The recoil ejection of HfF4 from the surface of fluorinated monoclinic HfO2(-111), with 18.3 F per nm², then modified (O replaced by 2 F: 2.3 per nm²) (single trajectory, E_recoil = 10.42 eV, whole-group kick of HfF₄ (shared ligands counted) outward along the normal, 3 Hf-F + 2 F-Hf anchoring bonds, Hf depth 1.52 Å below the highest atom, 1.31 nm² cell at 0 K) was studied in r2SCAN molecular dynamics (remark: may be off, as the trajectory didn't conserve energy well), where its force pulling the HfF4 back (at 20.04 fs) equals 4.76 eV/Å, its force pulling the HfF4 back (at 41.04 fs) equals 4.80 eV/Å, its force pulling the HfF4 back (at 65.04 fs) equals 3.76 eV/Å, its force pulling the HfF4 back (at 98.04 fs) equals 3.28 eV/Å, its force pulling the HfF4 back (at 142.74 fs) equals 4.78 eV/Å and its force pulling the HfF4 back (at 211.75 fs) equals 2.91 eV/Å.
Within rev-vdW-DF2, an ordered monolayer of the amine C18H39N (R-NH2 → RNH2*, R = octadecyl) on clean copper (110) surface (coverage 3.72 molecules nm⁻², 1 per surface cell) (remark: not checked against measurements) is found to have a work function of the uncoated surface of 4.73 eV.
A mercury substitutional on titanium in rutile (O₂Ti) (charge -1, spin 1/2, about Ci symmetry, nucleus: O with 3 Ti at 1.95 to 1.96 Å, 4.55 Å from the atom with the most spin, mean of 2 alike) was studied in DD-PBE0 on HSE06 geometries (remark: this charge is never the stable one), where its isotropic ¹⁷O hyperfine coupling a equals -2.53 MHz, its axial ¹⁷O hyperfine coupling b (A∥ = a + 2b) equals -0.89 MHz, its quadrupole coupling eQVzz/h of ¹⁷O equals 1.31 MHz and its net spin on the atom (in its Voronoi cell) equals 0.005 electrons.
SiH₃ on clean monoclinic ZrO₂(-111) (molecular adsorption, coverage 0.75 nm⁻²) was studied in rev-vdW-DF2//r2SCAN+rVV10 (remark: not checked against measurements), where its adsorption energy (negative if bound) equals -1.63 eV.
Within HSE06//r2SCAN+rVV10, the reaction OH(surface) + 1/2 Br2(g) → Br(surface) + 1/2 O2(g) + 1/2 H2(g) on La₂O₃ (0001) facet (hexagonal phase, hydroxylated with OH, rearranged) with Br in place of OH at an areal density of 5.0 nm⁻² (in-plane supercell area: 1.20 nm2) (remark: not checked against measurements; a rebuilt layer, which a real surface needn't reach) is found to have a mean reaction energy (from zero up to this coverage) of 1.10 eV.
Within HSE06-D3(BJ)//r2SCAN+rVV10, the reaction O-H* + ZnMe2 → O-ZnMe* + CH4 (first ligand exchange) on α-cristobalite SiO₂(101) surface with 4.9 single silanol groups/nm² (computational cell spanning 1.63 nm^2) is found to have a theoretical gap of the thin slab with its surface states (before the step) of 7.75 eV, a highest occupied level of the slab (before the step, relative to vacuum) of -9.19 eV, a lowest unoccupied level of the slab (before the step, relative to vacuum) of -1.44 eV, a theoretical gap of the thin slab with its surface states (at the transition state) of 5.90 eV, a theoretical gap of the thin slab with its surface states (after the step, with any gaseous product gone) of 6.55 eV and a highest occupied level of the slab (after the step, with any gaseous product gone, relative to vacuum) of -7.85 eV.
perovskite-type SrTiO₃ in which calcium replaces 1 of the strontium atoms and hafnium replaces 1 of the titanium atoms in 8 formula units (one SQS realization, zero-stress geometry, s.g. P1, a ≤ b ≤ c in pseudocubic notation) was studied in PBEsol on r2SCAN+rVV10 geometries (remark: this method missed its lab check), where its optical permittivity along a equals 5.82, its optical permittivity along b equals 5.87 and its optical permittivity along c equals 5.76.
La on Mg's site in MgO [Fm-3m] (charge +1) was studied in PBEsol (partly with r2SCAN force constants) + T-matrix (remark: not checked against measurements; the defect's scattering is probably a little low; a charged defect's resonance can depend on the cell's size), where its lowest resonant phonon-scattering frequency (sharp or broad, from the scattering phase shifts) equals 3.7 THz.
Within r2SCAN+rVV10, the ligand transfer F* + SiBr4 → Br* + SiFBr3, which hands Br to a top Hf atom (originally bonded to 6 F) on HfF₄ (100) surface (in-plane supercell area: 1.52 nm2) (remark: the product has a lower form) is found to have a zero-point correction to the reaction energy (from the separated reactants to the separated products) of 0.02 eV.
A beryllium substitutional on nitrogen in NV₂ [P-31m] (most stable of the symmetry-inequivalent sites) was studied in r²SCAN, where its Bader charge of Be equals 0.22 e, its magnetic moment of Be equals 0 μB, its relaxation volume equals 5.9 Å³ and its shortest Be-V distance equals 2.12 Å.
A Ga atom (bonded to 4 O; 3.92 Å from the defect) at an O vacancy with one H 4.0 Å away (charge -1; as H on metal; the missing O was bonded to 1 In, 1 Ga and 1 Zn; the metals nearest to the vacant site are Ga at 1.4 Å, In at 1.7 Å, Zn at 2.2 Å, Zn at 3.3 Å and In at 3.5 Å) in amorphous InGaZnO4 was studied in LAK on r2SCAN geometries (remark: such values missed their lab check; a learned potential made the glass; metals trap two of the electrons, and in HSE06 such forms are almost never as stable as charge +1), where its quadrupole coupling C_Q of ⁷¹Ga equals 22.0 MHz.
Within PBE0-D3(BJ)//ωB97X-D3(BJ), the gas-phase insertion Pt(MeCp)(CH3)3 + GeH2 → Pt(GeH2CH3)(MeCp)(CH3)2 (remark: the same calculation in ωB97M-V missed its lab check on activation energies; part of the path wasn't followed, so the barrier may be higher) is found to have an activation enthalpy at 298 K (from separated reactants, singlet path) of -35.1 kJ/mol.
Within ωB97M(2) with measured sublimation enthalpies and rev-vdW-DF2's formation energy of the solid, the reaction Sc(MeCp)3(g) + 1/3 Si3H8(g) → ScSi(s) + 3 cyclo[C(CH2)CHCHCHCH](g) + 17/6 H2(g) (remark: the same calculation in ωB97M-V missed its lab check) is found to have a reaction enthalpy at 298 K of 5.32 eV.
Within binary-encounter-Bethe (BEB) theory on G0W0 levels//ωB97X-D3(BJ), gaseous CrH (name: chromium monohydride) (remark: not checked against measurements) is found to have a total electron-impact ionization cross section at 50 eV of 5.43 Å², a total electron-impact ionization cross section at 70 eV of 5.61 Å², a total electron-impact ionization cross section at 100 eV of 5.49 Å², a total electron-impact ionization cross section at 200 eV of 4.56 Å², a total electron-impact ionization cross section at 500 eV of 2.86 Å² and a total electron-impact ionization cross section at 1000 eV of 1.79 Å².
a SnSSe (S-Sn-Se from the bottom) on HfSe₂ bilayer in AbC AbC stacking (atomic planes listed from the bottom, A/B/C for anions, layers strained to share one in-plane unit cell) was studied in optB86b-vdW (remark: not checked against measurements), where its electrostatic potential step (vacuum above minus below) equals 196.1 mV, its interlayer shear mode of rigid layers equals 17.5 cm-1 and its interlayer breathing mode of rigid layers equals 29.2 cm-1.
Co on Y's site in cubic Y2O3 [Ia-3] (charge -2, spin 1, on the Y site with 6 O at a mean 2.28 Å, about C1 symmetry, nucleus: Y with 6 O at 2.21 to 2.36 Å, 3.26 Å from the atom with the most spin) was studied in HSE06 (remark: hardly checked against measurements for such a metal; the isotropic part lacks core polarization), where its principal ⁸⁹Y hyperfine value (smallest in size) equals 3.11 MHz, its principal ⁸⁹Y hyperfine value (middle in size) equals 3.22 MHz and its principal ⁸⁹Y hyperfine value (largest in size) equals 4.53 MHz.
Within DD-RSH-CAM, a bismuth substitutional on titanium in O₆Pb₂TiZr [R3m] is found to have a distance from the Bi atom to its nearest neighbour, O (charge +1) of 2.03 Å, a displacement of the Bi atom from the lattice site (charge +1) of 0.11 Å, a distance from the Bi atom to its nearest neighbour, O (charge -1) of 2.22 Å and a displacement of the Bi atom from the lattice site (charge -1) of 0.02 Å.
An ordered monolayer of the alcohol C10H5F17O (R-OH → RO* + ½ H2, R = 1H,1H,2H,2H-perfluorodecyl) on clean tantalum (110) surface (coverage 3.26 molecules nm⁻², 1 per surface cell) was studied in rev-vdW-DF2, where its number of gauche bonds in the tails equals 0 per cell, its mean number of bonds to the surface equals 3 per molecule and its mean bond length from the molecule's O to the surface's Ta equals 2.23 Å.
Within r²SCAN, RuSi [Pm-3m] ([100] compression with full transverse and shear relaxation) is found to have a distance between the Ru-Ru neighbours that the load stretches most (at 10% compressive strain) of 2.987 Å.
Within HSE06 on r2SCAN geometries, an H atom (neighbours Zn at 1.76 Å (which has 3 O), Zn at 1.94 Å (3 O), In at 2.10 Å (5 O); nearest O at 2.68 and 2.69 Å) at an O vacancy holding two H (charge +2; as one H on metal and a hydroxyl; the missing O was bonded to 1 In and 3 Zn; nearest metals Zn at 1.9 Å, Zn at 2.0 Å, In at 2.2 Å, Zn at 2.2 Å and Zn at 2.8 Å) in amorphous InZnO_x (In/Zn = 1/2) (remark: such values missed their lab check, which had only other elements; a learned potential made the glass) is found to have a quadrupole coupling C_Q of ²H of 0.033 MHz and a field-gradient asymmetry η of 0.83.
A copper substitutional on boron in BN [F-43m] (charge -1, spin 1/2, about Cs symmetry, nucleus: N with 3 B at 1.49 to 1.51 Å and 1 Cu at 1.82 Å, 1.82 Å from the atom with the most spin) was studied in DD-PBE0 on HSE06 geometries, where its isotropic ¹⁴N hyperfine coupling a equals 4.53 MHz, its axial ¹⁴N hyperfine coupling b (A∥ = a + 2b) equals 4.11 MHz, its quadrupole coupling eQVzz/h of ¹⁴N equals -1.95 MHz and its net spin on the atom (in its Voronoi cell) equals 0.061 electrons.
Within r2SCAN on r2SCAN+rVV10 geometries, the reaction Al-O + H2O → Al-OH + H-O of one molecule with one Al-O bond in a-LaAlO₃ (at one 1.76 Å bond picked for a low transition state and for a low product, with the attacked Al bonded to 4 O, and the leaving O to 2 Al and 1 La at angles of 95° and 121° to the bond) (remark: barely checked against measurements; a learned potential made the glass; other bonds change too; probably about 0.2 eV too low, to judge by coupled cluster on molecules; the search is unsure in glasses with a metal; the attacked bond doesn't fully break; the energy may include a settling of the glass) is found to have a transition-state energy (relative to the free gas and the empty glass) of -0.11 eV.
An aluminum substitutional on hafnium neighboring a tungsten substitutional on hafnium in HfO₄Zr [Pc] (polar orthorhombic phase, Hf and Zr in alternate (001) planes, charge -1, spin 1, about C1 symmetry, nucleus: Zr with 7 O at 2.09 to 2.29 Å, 3.38 Å from the atom with the most spin) was studied in r2SCAN on HSE06 geometries (remark: hardly checked against measurements for such a metal; the isotropic part lacks core polarization; in a test radical the isotropic part was over 25% off the all-electron value), where its axial ⁹¹Zr hyperfine coupling b (A∥ = a + 2b) equals -0.51 MHz.
An In atom (with a share of the trapped electrons; neighbours O at 2.07, 2.15 and 2.27 Å; nearest metal In at 2.75 Å; 3.99 Å from the defect) at interstitial H (charge -1; as a hydroxyl; nearest metals In at 2.6 Å, In at 2.7 Å, In at 2.7 Å, In at 2.9 Å and In at 2.9 Å) in amorphous In₂O₃ was studied in r²SCAN (remark: a learned potential made the glass; metals trap two of the electrons, and in HSE06 such forms are almost never as stable as charge +1; includes a lasting rearrangement of the glass), where its gain of s electrons in the atom's sphere (relative to the same atom without the defect) equals 0.13.
An O atom (neighbours Ga at 1.89 Å (which has 4 O), Ga at 2.15 Å (5 O), In at 2.22 Å (5 O), In at 2.38 Å (4 O); 2.68 Å from the defect) at interstitial H (charge -1; as H on metal; nearest metals Ga at 1.7 Å, In at 1.8 Å, Ga at 2.7 Å, In at 3.1 Å and Ga at 3.3 Å) in amorphous InGaO_x (In/Ga = 1/1) was studied in r²SCAN (remark: such values missed their lab check; a learned potential made the glass; usually not the lowest form at this charge; includes a lasting rearrangement of the glass), where its quadrupole coupling C_Q of ¹⁷O equals 2.67 MHz and its field-gradient asymmetry η equals 0.47.
Within LAK on r2SCAN geometries, an H atom (of a hydroxyl; nearest O at 1.001 and 1.69 Å; its O has Zn at 2.03 Å (which has 4 O), Zn at 2.04 Å (4 O), In at 2.42 Å (6 O)) at interstitial H (charge -1; as a hydroxyl; nearest metals Zn at 2.4 Å, Zn at 2.4 Å, In at 2.6 Å, Zn at 2.7 Å and In at 2.9 Å) in amorphous InZnO_x (In/Zn = 1/5) (remark: such values missed their lab check, which had only other elements; a learned potential made the glass; it may ionize in a larger cell; metals trap two of the electrons, and in HSE06 such forms are almost never as stable as charge +1) is found to have a quadrupole coupling C_Q of ²H of 0.187 MHz and a field-gradient asymmetry η of 0.03.
Mg_Al at the Σ3 (111)[1-10] STGB in CsCl-type RuAl (Γ = 1/0.62 atoms/nm²) was studied in r²SCAN (remark: not checked against measurements), where its segregation energy from a substitutional site in bulk RuAl (negative if bound) (most stable site) equals -1.07 eV.
Within r2SCAN on HSE06 geometries, B on C's site next to B on C's site in 3C-SiC [F-43m] (3C polytype, charge -1, spin 1/2, about C2v symmetry, nucleus: C with 4 Si at 1.87 to 1.90 Å, 3.11 Å from the atom with the most spin, mean of 4 alike) (remark: in a test radical the isotropic part was over 25% off the all-electron value) is found to have an isotropic ¹³C hyperfine coupling a of 2.15 MHz and an axial ¹³C hyperfine coupling b (A∥ = a + 2b) of 1.15 MHz.
The reaction N2H4(g) + C2H5* → N2H3* + C2H6(g) (exchange with a surface group; the molecule's H atom bonds to the surface group's C atom, and the rest of the molecule stays on the surface) at a surface Al atom on AlN(0001) otherwise covered with H (H on three top atoms in four, a neighbouring Al bears H, 1.00 nm² cell) was studied in r2SCAN+rVV10 (remark: not checked against measurements; the surface rearranged as it relaxed), where its adsorption energy before reaction (negative if bound) equals -2.60 eV, its reaction energy (from the separated reactants to the separated products) equals -2.51 eV, its reaction energy (from the separated reactants to the adsorbed products, before desorption) equals -3.17 eV and its desorption energy of the gaseous product equals 0.67 eV.
Within r²SCAN, the recoil ejection of O from the surface of initially adsorbate-free Al(111) slab with O added at an areal density of 10.9 nm⁻² (outward normal impulse on the oxygen atom, bound to the surface via 3 aluminum neighbors and recessed 0.02 Å from the highest atom, 0.83 nm² simulation cell at 0 K) (remark: this method missed its lab check on differences between elements' cohesive energies) is found to have a frozen-atom removal energy (to take neutral O far away with every atom frozen) of 8.45 eV.
a shorted capacitor of wurtzite ZnO (0001) between IrAl(110) electrodes (8 cation planes thick, CsCl-type IrAl strained to fit the film, abrupt single-domain model) was studied in RPBE on r2SCAN+rVV10 geometries (remark: the same calculation in HSE06 missed its lab check; the electrode is strained by up to 6.5%; an electrode reconstructed; a band edge is near the Fermi level in r2SCAN+rVV10, so carriers may spill into the film), where its electron barrier (interface that the polarization points away from) equals -0.62 eV, its electron barrier (interface that the polarization points toward) equals -0.28 eV, its hole barrier (interface that the polarization points away from) equals 1.53 eV and its hole barrier (interface that the polarization points toward) equals 1.19 eV.
Within LAK with a full core hole on r2SCAN geometries, an O atom (neighbours Ga at 1.88 Å (which has 6 O), Ga at 1.92 Å (5 O), Zn at 1.94 Å (4 O), Zn at 2.37 Å (5 O)) in non-crystalline In–Ga–Zn oxide with [In]:[Ga]:[Zn] = 3:2:1 (pristine, quenched model 6, 1 eV broadening, energies calibrated against the measured ZnO peak) (remark: such values missed their lab check; a learned potential made the glass) is found to have an onset of the O K-edge absorption (where the cross-section reaches 0.25 Mb) of 532.55 eV, a centroid of the O K-edge absorption (over 528 to 548 eV) of 538.88 eV, a peak energy of the O K-edge absorption (1st of 2 peaks) of 534.8 eV and a peak energy of the O K-edge absorption (2nd of 2 peaks) of 540.4 eV.